DFT results

DFT (PBE) predicts that LiLaTe (P63/mmc) has an average volume per atom of 25.4 Å³ per atom.